Q: What does HSE06 give for α-FeSO<sub>4</sub> (ISPIN = 1)?
A: The calculated VBM–CBM gap is 3.96 eV.

Q: What does PBE give for monoclinic TaInAs<sub>2</sub>I<sub>2</sub> in Pm (1 GPa) (remark: doubtful: the gap is so narrow that the bands may be crossed or inverted)?
A: The calculated VBM–CBM gap is 0.09 eV.